{"formula": "Li4CaBi2", "sg": "C2/m", "xc": "MACE-MPA-0 (machine-learned potential)", "atomic volume [Å3/atom]": 23}
{"formula": "ordered In0.75Ga0.25P", "sg": "R3m", "case": "selenium incorporated on the phosphorus sublattice (site 4 of 8), 1 in 24", "xc": "r2SCAN meta-GGA", "substitutional energy [eV]": 0.4}
{"formula": "La6AlSb2(10-10) surface", "sg": "P-62m", "case": "7.3 Å film", "xc": "r2SCAN+D3(BJ)", "γ_surf [J/m2]": 1.0}
{"formula": "Sc4BiTe3", "sg": "I4/mmm", "xc": "MS0", "density of states N(E) averaged over approximately EF ± 0.4 eV [states/eV per atom]": 0.672}
{"formula": "PtNi2Ge4(10-11) surface", "sg": "R-3m", "case": "9.8 Å film", "xc": "PET-OMat-S (machine-learned potential)", "γ_surf [J/m2]": 0.9}
{"formula": "AuSb", "sg": "R-3m", "case": "(11-20) surface, 4.1 Å film", "xc": "rev-vdW-DF2", "remark": "doubtful", "electron work function [eV]": 4.7}
{"formula": "WMoRuIr", "sg": "Pmmm", "case": "neutral iridium vacancy, 32-atom cell", "xc": "DFT (PBEsol)", "density of states N(E) averaged over approximately EF ± 0.4 eV [states/eV per atom]": 0.780}
{"formula": "Ca2RuIrSn4", "sg": "Amm2", "case": "copper incorporated on the iridium sublattice, 1 in 4", "xc": "DFT (PBEsol)", "density of states N(E) averaged over approximately EF ± 0.4 eV [states/eV per atom]": 0.452}
{"formula": "MgCdZn2O4", "sg": "I-4", "xc": "HSE06 hybrid DFT", "theoretical largest energy gap near the Fermi level [eV]": 2.475, "theoretical gap between the highest occupied and lowest unoccupied levels [eV]": 2.475}
{"formula": "Al8N4As3P", "sg": "Cm", "xc": "r2SCAN meta-GGA", "average bond length from P to its 4 closest atoms [Å]": 2.323, "average bond length from As to its 4 closest atoms [Å]": 2.375}
{"formula": "Al12Si(001) surface", "sg": "Im-3", "case": "11.4 Å film", "xc": "r2SCAN meta-GGA", "electron work function [eV]": 4.1}
{"formula": "Mn2Pd6Ag", "sg": "C2/m", "xc": "r2SCAN+rVV10", "remark": "not the ground state", "theoretical band gap [eV]": 0.0}